HISS predicts that an O vacancy with added H near the interface of orthorhombic HfO2(100) on amorphous SiO2 (0.3 Å into the orthorhombic HfO2 from interface 1) (remark: one site in one model; a metastable level in HSE06; the passivant doesn't stay bonded at the defect; includes a wider rearrangement of the stack; its depth differs with its charge; the same calculation in HSE06 missed its lab check) has a transition level above valence band of orthorhombic HfO2 (0/-1) of 4.17 eV.
r2SCAN predicts that V_O near the interface of orthorhombic HfO2 with its (100) face on amorphous Al2O3 (at a depth of 0.1 Å in amorphous Al2O3 from interface 2, with 2 Al and 2 Hf nearest neighbors) (remark: one site in one model; the glass itself may hold the carrier; the same calculation in HSE06 missed its lab check) has a transition level above valence band of orthorhombic HfO2 (0/-1) of 4.50 eV and a transition level above valence band of orthorhombic HfO2 (-1/-2) of 4.70 eV.